First-principles data

* YZr5In6 in Immm: r²SCAN average volume per atom 22.6 Å³ per atom
* (10-10) SrZn2 surface in P63/mmc, t_film = 10.0 Å: PBEsol surface energy 0.61 J m⁻²
* In4Ga3AlSe8 in P-42m, neutral Se vacancy (next to 1 Al and 1 Ga), 32-atom cell: LDA N(E) within ~0.4 eV of EF 0.170 states/eV per atom
* CaRh2Al2 in P4/nmm: r2SCAN+rVV10 (remark: doubtful: it includes the strain energy of another functional's geometry) E_form -0.82 eV per atom
* NbWSi3C5 in P3m1, neutral carbon-site vacancy (V(C)) (site 3 of 5), 40-atom supercell, referenced to the pure elements: HSE06 (remark: doubtful: it includes the strain energy of another functional's geometry) defect formation enthalpy ΔHf 3.46 eV
* YScIr in Pnma, (001) surface, 4.3 Å film: HSE06 calculated band gap Eg 0.00 eV
* YPt4Ge, (001) film, ca. 14 Å thick, in the ordered crystal's own setting, outermost Y sites occupied by La: HSE06 N(E) within ~0.2 eV of EF 0.271 states/eV per atom
* (001) CaMg4Pd2 surface in P42/mnm, t_film = 8.8 Å: HSE06 vacuum work function 3.63 eV
* ordered Mg0.25Zn0.75S0.25Te0.75 in Pm, phosphorus incorporated on the tellurium sublattice (P(Te)) (next to 2 Mg and 2 Zn), 1-in-12 replacement: r²SCAN calculated largest gap near EF 1.151 eV, calculated gap between the highest occupied and lowest unoccupied levels 0.000 eV
* ZrGe in Pnma, (001) surface, 13.4 Å film: r²SCAN surface energy 1.41 J m⁻²
* CoAlF6 in R-3: r2SCAN+rVV10 N(E) within ~0.2 eV of EF 0.649 states/eV per atom, spin polarisation in the vicinity of the Fermi level -100 %, maximum local spin moment 3.231 μ_B
* Pb2CdSSe2 in Imm2, neutral selenium-on-sulfur antisite (Se(S)), cell size N_atoms = 30: LDA calculated gap between the highest occupied and lowest unoccupied levels 0.134 eV
* (100) Fe2Pd8Ag surface in C2/m, t_film = 13.2 Å: r²SCAN surface energy 1.90 J m⁻²
* CsCl-type ScCo: r2SCAN+rVV10 (remark: doubtful: the moment doesn't fit the electron count, so bands are partly filled on this k-mesh) maximum local spin moment 1.020 μ_B
* IrNiO4, (010) film, thickness ≈ 12 Å, indexed as {110} in the underlying tetragonal cell, C substituted for the outermost O: HSE06 N(E) within ~0.2 eV of EF 0.180 states/eV per atom, spin polarisation in the vicinity of the Fermi level 55.37 %, maximum local spin moment 1.163 μ_B
* SrRuIr2Ga4 in R-3m, barium incorporated on the strontium sublattice (Ba(Sr)), 1-in-4 replacement: PBEsol substitution energy 0.34 eV
* Ir8Rh2Co in C2/m, (001) surface, 5.8 Å film: HSE06 magnetic moment per atom 0.89 μ_B/atom
* Ca2VO3 in Immm, neutral vanadium-site vacancy (v(V)), cell size N_atoms = 36: PBEsol+U M_tot per cell 1 μ_B, maximum local spin moment 2.655 μ_B
* Zr2AgAl2 in P4/mbm, neutral silver-on-aluminum antisite (Ag(Al)), 40-atom supercell, referenced to the pure elements: HSE06 (remark: doubtful: it includes the strain energy of another functional's geometry) defect formation enthalpy ΔHf 1.47 eV
* Zr5Ti2N7 in R-3m, tungsten incorporated on the titanium sublattice (W(Ti)), W doping level: 16.7%: r²SCAN N(E) within ~0.4 eV of EF 0.357 states/eV per atom
* (100) NbNiSi2 surface in P4/nmm, t_film = 5.3 Å: r²SCAN N(E) within ~0.2 eV of EF 0.771 states/eV per atom, maximum local spin moment 0.000 μ_B
* (010) ordered Cd0.25Zn0.75S0.75Te0.25 surface in Cm, t_film = 9.9 Å: HSE06 calculated min. direct gap 2.671 eV
* Hf3Zr2CN4 in R3m, neutral hafnium-site vacancy (V(Hf)) (site 2 of 3), cell size N_atoms = 30: r2SCAN+SOC N(E) within ~0.4 eV of EF 0.229 states/eV per atom
* Cd2ZnS3 in Cm, selenium incorporated on the sulfur sublattice (Se(S)) (site 5 of 6), 1-in-18 replacement: HSE06 calculated largest gap near EF 2.351 eV, calculated gap between the highest occupied and lowest unoccupied levels 2.351 eV